free-standing (-111) slab of monoclinic (P21/c) ZrO2 with 6 cation layers, with 2 H2O taken up on each face, doped with 1 Ge for Zr per 44 Å² cell, dopants in the second cation layer by r²SCAN+rVV10 (remark: not checked against measurements) -> Ge doping energy ΔE with uptake of GeO2 (rutile) and release of ZrO2 (monoclinic) 1.016 eV per Ge
amorphous In-Ga-Zn-O (In:Ga:Zn = 1:4:1), Ga atom (bonded to 4 O; 3.02 Å from the defect) at interstitial H (charge +1; as a hydroxyl; nearest metals Ga at 2.3 Å, Zn at 2.4 Å, Zn at 2.4 Å, Ga at 2.7 Å and Ga at 3.0 Å) by r²SCAN (remark: such values missed their lab check; a learned potential made the glass) -> quadrupole interaction constant C_Q of the ⁷¹Ga nucleus -19.3 MHz, quadrupolar asymmetry parameter η_Q 0.53
the reaction NiCp(NO)(g) + 3 H2(g) → Ni(s) + CpH(g) + NH3(g) + H2O(g) by CCSD(T) with measured sublimation enthalpies -> reaction enthalpy at 298 K -3.12 eV
H2O on PF3/Rh(111) at a precoverage of 3.0 PF3/nm², 1.01 nm² of surface per periodic cell by r²SCAN+rVV10//rev-vdW-DF2 (remark: the same calculation in rev-vdW-DF2 missed its lab check on clean surfaces; the slab's lower magnetic state isn't used) -> adsorption energy (negative values indicate binding) -0.73 eV, E_ads − E_ads(clean surface), positive if weaker -0.08 eV
Al (space group Fm-3m), free-standing 0.69 nm thick (111) film, 3 atomic layers, with 7.3 F atoms/nm² adsorbed in an ordered layer on the top face, 300 K, current along [10-1] by RPBE on rescaled r²SCAN geometries (remark: not checked against measurements; partly reconstructed from the ideal cut) -> ballistic conductance normalized to the clean-film value in the same crystallographic direction 1.16
V_O defect in the interface region of Al2SiO5 on GaN(0001), 1.1 Angstrom into the amorphous Al2SiO5 layer from interface 2, the N-face (000-1) GaN/Al2SiO5 interface, site bonded to 2 Al, 1 Si by HISS (remark: one site in one model; a metastable level in HSE06; a lower structure may be missing; the same calculation in HSE06 missed its lab check) -> ε(+2/+1) − E_VBM, GaN 3.50 eV
Si-O bond cleavage of Si(OH)2F-OH by aqueous HF together with HCl, reactants plus 3 explicit H2O, preformed etchant complex conc. 1 M, associative mechanism by B3LYP-D4/C-PCM (remark: this method missed its lab check) -> ΔG at 25 °C from the lower to the upper of the two points defining the ωB97M-V barrier 43.8 kJ/mol
amorphous In-Ga-Zn-O (In:Ga:Zn = 2:1:2), O atom (bonded to 2 In, 1 Ga and 1 Zn; 3.59 Å from the defect) at an O vacancy (charge +2; the missing O was bonded to 2 In, 1 Ga and 1 Zn; nearest metals Ga at 1.6 Å, Zn at 2.1 Å, In at 2.6 Å, In at 2.8 Å and Zn at 3.4 Å) by LAK on r²SCAN geometries (remark: such values missed their lab check; a learned potential made the glass) -> C_Q (e²qQ/h) of ¹⁷O 2.35 MHz
chlorine incorporated in place of oxygen in a low-density amorphous InGaZnO4 network (mass density 4.75 g/cm³), oxygen site, original nearest neighbors: Zn 2.06 Å, In 2.07 Å, In 2.09 Å by DD-PBE0 (remark: a learned potential made the glass; not checked against measurements; one site in one model; one of its charges may have a lower form; the ion has left its site, so it's more like an interstitial near a neutral vacancy; includes a lasting rearrangement of the glass) -> (-/+) CTL below the CBM 0.69 eV
bare (010) surface of NiSi (space group Pnma, b < a and b < c), Ni atom (bonded to 4 C, and to Si and 2 Ni of the surface) of intact adsorbed Ni(CO)4, areal coverage of 0.89 per square nanometer by RPBE ΔSCF on r²SCAN+rVV10 geometries (remark: not checked against measurements; the thin slab distorts; the surface is metastable, as it has a lower form; partly dissociated, with a bond stretched by over 18%; at best metastable, as a reacted form is lower; less sure for a transition metal in a compound) -> E_B(Ni 2p3/2) + Φ(adsorbate-free surface) − E_B(Ni 2p3/2 of Ni bonded to 4 C in gas-phase Ni(CO)4) -3.07 eV
β-Si3N4(0001) surface with 6.0 Si-H and 6.0 NH groups per nm², etch step (*N)2(*NH)SiH + H2O(g) → (*N)(*NH)SiH(OH) + *NH (H2O breaking the Si-N back bond (to *N)), computational cell spanning 1.50 nm² in the surface plane by transition-state theory on HSE06-D3(BJ)//r²SCAN+rVV10 (remark: r2SCAN+rVV10 missed its lab check on barriers) -> log10 reaction rate (s⁻¹ per free site, from gas, 1 Torr, 25 °C) -16.9, log10 reaction rate (s⁻¹ per free site, from gas, 1 Torr, 250 °C) -8.9, log10 reaction rate (s⁻¹ per free site, from gas, 1 Torr, 600 °C) -4.5, log10 of the elementary-step rate constant in s⁻¹ from the adsorbed state at T = 25 °C -12.2, log10 of the elementary-step rate constant in s⁻¹ from the adsorbed state at T = 250 °C -2.0, log10 of the elementary-step rate constant in s⁻¹ from the adsorbed state at T = 600 °C 3.5
encounter complex in the gas-phase protolytic reaction of WO2Cl2 with CH3CH2OH yielding WO2(CH3CH2O)Cl and HCl, spin singlet by ωB97X-D3(BJ) -> r_W–Cl (bond cleaved in the reaction) 2.35 Å, MBO of the W–Cl bond that breaks in the reaction 0.89, r_H–O (bond cleaved in the reaction) 0.97 Å, MBO of the H–O bond that breaks in the reaction 0.93, W-O bond distance (bond that forms during the reaction) 2.24 Å, Mayer bond order (MBO) of the W–O bond created during the reaction 0.35